When GeSb₂Se₂Te₂ (space group R3̄m) ((0001) plane strained biaxially by +3%) is calculated with r2SCAN, the density of states within about 0.2 eV of the Fermi level is 0.194 states/eV per atom, the energy relative to the unstrained cell is 11.84 meV/atom and the mean in-plane stress, positive in tension is 2.183 GPa.
When CuO (space group P4₂/mmc) is calculated with WC, the density of states within about 0.2 eV of the Fermi level is 0.562 states/eV per atom and the mean Fermi velocity is 2.939 10⁵ m/s.
We ran PW91 on ordered Na₂Mg₀.₅Cd₀.₅ (space group I422) and found that its density of states within about 0.2 eV of the Fermi level is 0.466 states/eV per atom.
When ReWS₂Se₂ (space group R3m) is calculated with LDA, the density of states within about 0.2 eV of the Fermi level is 0.539 states/eV per atom.
When MnAs (space group Pnma) ((001)-plane biaxial strain: -1.5%, cell clamped out of plane) is calculated with PBEsol, the density of states within about 0.2 eV of the Fermi level is 0.518 states/eV per atom, the spin polarisation near the Fermi level is -47.98 %, the largest spin moment on one atom is 1.596 μB and the mean in-plane stress, positive in tension is -5.777 GPa. In the lab, unstrained MnAs (NiAs type, P63/mmc) shows an ordered moment of 3.5 μB (powder, for Mn, 130 K, magnetic form factor extrapolated to zero scattering vector, neutron diffraction).
When ZrTiNb2N4 (space group R3m) is calculated with PBEsol, the density of states within about 0.2 eV of the Fermi level is 0.391 states/eV per atom.
When AgPt3Au2 (space group C2) (+0.8% biaxial strain in the (001) plane) is calculated with optB88-vdW, the density of states within about 0.2 eV of the Fermi level is 0.686 states/eV per atom.
When LiNiSe₂S₂ (space group P2/m) (with the lattice vectors of NiCuSe₂S₂) is calculated with PBEsol, the density of states within about 0.2 eV of the Fermi level is 0.514 states/eV per atom.
We ran LDA on HfOTe (space group P3m1) and found that its density of states within about 0.2 eV of the Fermi level is 0.281 states/eV per atom and its mean Fermi velocity is 3.242 10⁵ m/s.
We ran PBEsol on TaSi₃C₂Ge₂ (space group P3m1) (at 12 GPa) and found that its density of states within about 0.2 eV of the Fermi level is 0.382 states/eV per atom.
When Pb2HfNbO6 (space group P4/mmm) (+2.25% shear strain between [110] and [001]) is calculated with PBE, the density of states within about 0.2 eV of the Fermi level is 0.356 states/eV per atom, the energy relative to the unstrained cell is -0.737 meV/atom and the shear stress is 0.336 GPa.
We ran r2SCAN+rVV10 on PdCo₂ (space group Cmcm) (spin-unpolarized) and found that its density of states within about 0.2 eV of the Fermi level is 2.802 states/eV per atom.